First-principles data

| Crystal | Space group | Case | Theory | Remark | Result |
|---|---|---|---|---|---|
| polar Pca2₁ phase of ZrO2 with 6.25 cat.% Lu and 6.25 cat.% Ta | - | fully relaxed, one Zr28Lu2Ta2O64 special quasirandom structure (SQS), single-domain, x_1 along the long axis and x_3 along P, with P referenced to fluorite | r²SCAN+rVV10 | - | e33 (clamped-ion) 0.66 C m⁻²; relaxed-ion minus clamped-ion piezoelectric constant e33 -2.29 C m⁻²; elastic stiffness coefficient C33, clamped-ion contribution 424 GPa |
| gas-phase reaction Sn(tBu)(NMe2)3 + HF → Sn(tBu)F(NMe2)2 + HNMe2 | - | - | CCSD(T)//PBE0-D3(BJ) | not checked against measurements | ΔH_298K for the reaction -65.7 kJ/mol |
| β-silicon nitride | - | Ge_{Si}, lowest formation energy configuration for each q | DFT (r2SCAN) | not checked against measurements | minimum principal component of the elastic dipole tensor for q = 0 (positive = expansive) 6.0 eV; middle principal value of the elastic dipole tensor P_ij at q = 0 (positive = expands the crystal) 6.8 eV; P_1 in the 0 charge state (elastic dipole principal values ordered P_1 ≥ P_2 ≥ P_3, positive for dilatation of the crystal) 6.8 eV |
| ligand redistribution VOCl3(g) + AlH3(g) → VH(O)Cl2(g) + AlH2Cl(g) | - | - | transition-state theory with Eckart tunneling on ωB97M-V//ωB97X-D3(BJ) | not checked against measurements; in ωB97M-V at 300 °C it's limited by collisions, so only an upper bound; overstated, as the saddle lies below the reactants; the pair may be trapped as a complex | log10(k_∞/k_coll) at 100 °C 0.0; log10(k_∞/k_coll) at 200 °C 0.0; log10(k_∞/k_coll) at 300 °C -0.2; log10(k_∞/k_coll) at 400 °C -0.5 |
| gaseous i-C3F7 | - | name: heptafluoroisopropyl radical | ωB97M-V//ωB97X-D3(BJ) | - | adiabatic IE 9.92 eV; electron affinity E(optimized neutral) − E(optimized anion) 2.58 eV |
| intermediate (INT) along the aqueous-phase pathway for In–O bond breaking by F⁻ in the In(OH)2(H2O)-OIn(OH)2(H2O) cluster model of In2O3 | - | 3 further explicit waters, etchant at 1 mol/L, a path on which the metal first binds the new group; at this point: with the bond whole and a new group other than water on the metal | B3LYP-D4/C-PCM | - | In-O bond distance (bond to the leaving group) 2.148 Å; d(In–F) of the new bond 2.131 Å; bond angle between the newly attached and departing groups 88 degrees |
| pristine (010) facet of Pnma NiSi (smallest lattice constant b) | - | N atom (bonded to 2 C and Si) of intact adsorbed SiH2(NMe2)2, θ = 0.89 nm⁻² | PBEsol ΔSCF on r²SCAN+rVV10 geometries | its lab check passed, but had no case like this; the thin slab distorts; the surface is metastable, as it has a lower form; the hole is probably overscreened in this small cell | N 1s core-level binding energy relative to E_F (calibrated against one experimental peak) 399.27 eV |
| gaseous CF3NO⁺ | - | doublet, cation of: trifluoronitrosomethane | ωB97X-D3(BJ) | - | q_Hirshfeld per F atom 0.06 e; C Hirshfeld charge 0.39 e; N Hirshfeld charge 0.23 e; O Hirshfeld charge 0.20 e; unpaired spin population on each fluorine from Hirshfeld analysis 0.05; Hirshfeld ρ_s(C) 0.16 |
| diamond cubic silicon | Fd-3m, cubic | Ir_{Si}, charge-neutral paramagnetic centers with 1 unpaired electron, N_def = 1×10^20 cm^-3 | PBEsol (partly with r²SCAN force constants) + T-matrix and Boltzmann transport | the same calculation in r2SCAN missed its lab check; leaves out scattering by the defect's spin or reorientation; rough, as its electronic state depends on the k-points | average inverse phonon lifetime due to defects at 1 THz 3.4 ns⁻¹; average inverse phonon lifetime due to defects at 1.5 THz 67 ns⁻¹; average inverse phonon lifetime due to defects at 2 THz 600 ns⁻¹; average inverse phonon lifetime due to defects at 3 THz 170 ns⁻¹; average inverse phonon lifetime due to defects at 4 THz 110 ns⁻¹; average inverse phonon lifetime due to defects at 6 THz 100 ns⁻¹ |
| gaseous MoOCl(OH)⁻ | - | doublet, anion of: chloro(hydroxo)oxomolybdenum | ωB97M-V//ωB97X-D3(BJ) | - | relative electronic energy of the quartet state (doublet = 0) 0.37 eV |
| clean Cu(111) | - | reaction Ru(EtCp)2 → C14H17Ru* + H* (by C-H scission; Ru(EtCp)2 = bis(ethylcyclopentadienyl)ruthenium) at a full inhibitor layer of benzenethiol (bound by PhSH → C6H5S* + ½ H2; 5.4 per nm²), less one molecule per cell,, in-plane cell area 1.48 nm² | r²SCAN+rVV10 | an unconfirmed saddle; the inhibitors move aside, over an unknown barrier | C–H distance of the forming or breaking bond in the activated complex 1.83 Å; H–Cu distance of the forming or breaking bond in the activated complex 1.96 Å; C–Cu distance of the forming or breaking bond in the activated complex 2.23 Å |
| initially uncovered monoclinic-phase HfO2 (-111) facet following adsorption of 6.9 HBr per square nanometre | - | removal of one surface atom as HfBr4(g), 1.31 nm² slab cell | rev-vdW-DF2//r²SCAN+rVV10 | not checked against measurements; a rebuilt layer, which a real surface needn't reach; an upper bound | ΔE_rem (minimum over sites found, any ligands supplied by the surface) 3.34 eV |